Computed values

Cs3Mn2Cl7 (I4/mmm); HSE06; calculated band gap Eg 5.4 eV
CoFrBr3 (P63/mmc, no. 194); r2SCAN+U+rVV10; net magnetization 0.0 μB per atom
Ag6LaSr5 (Immm, no. 71); r²SCAN; mean atomic volume 29 Å³/atom
SnMgF4 (C2, no. 5); r2SCAN+rVV10; enthalpy of formation -3.1 eV/atom
TlAg2MnCl6 (P1); r2SCAN+U+rVV10; enthalpy of formation -1.0 eV/atom
ScY4Se5 (I4/m, no. 87); r²SCAN (remark: metallic, and in good metals electrons carry most of the heat); ratio of bulk modulus to shear modulus 2.26; compressional wave velocity 4.86 km/s; transverse sound velocity 2.56 km/s; average sound velocity 2.87 km/s; Debye temp. 299 K; minimal lattice thermal conductivity (k_min) 0.68 W/mK
MoBaO4 (I41/amd, no. 141); GW (G0W0 from r2SCAN); calculated lowest direct bandgap 6.67 eV; quasiparticle residue at the top of the valence band 0.76; quasiparticle weight at the conduction band minimum 0.82; calculated band gap including spin-orbit coupling 6.62 eV; calculated min. direct gap (incl. SOC) 6.67 eV; vs expt.: MoBaO4 (scheelite, I41/a): optical gap = 4.3 eV (powder, solid-state synthesis at 900 C, crystallite size 154 nm, UV-Vis absorption), optical gap = 4.5 eV (powder, ball-milled 5 h at 500 rpm, crystallite size 24 nm, UV-Vis absorption)
RbVP2S7 (C2); r2SCAN+rVV10; average Rb Bader charge 0.86 e; average V Bader charge 1.55 e; average P Bader charge 1.60 e; average S Bader charge -0.80 e
Pt2HfScSr (I-4m2, no. 119); r²SCAN; mean atomic volume 23 Å³/atom
WSc3O7 (C2221, no. 20); r2SCAN+U; electron DOS effective mass 1.4 m₀; effective density of states in the conduction band at room temperature 4.1e+19 cm^-3; CB1–CB2 separation within the CBM spin channel 0.35 eV; hole effective mass mh* 5.9 m₀; m*_DOS,h 4.3 m₀; valence band effective density of states Nv at room temperature 2.2e+20 cm^-3
Rh5Ta2Ge (Pbam, no. 55); r²SCAN; Ta 5d electron count per atom (filled states) 3.7; centre of gravity of the occupied Ta 5d states with respect to the Fermi energy -4.23 eV; Rh 4d electron count per atom (filled states) 8.3; centre of gravity of the occupied Rh 4d states with respect to the Fermi energy -3.75 eV; Ge 4s electron count per atom (filled states) 1.3; centre of gravity of the occupied Ge 4s states with respect to the Fermi energy -10.62 eV
MnLi2PoO6 (Pnn2, no. 34); r²SCAN; energy above the convex hull 97 meV/atom; energy of cohesion 4.15 eV/atom; mass density 5.88 g/cm3; SOC-corrected formation energy -1.514 eV/atom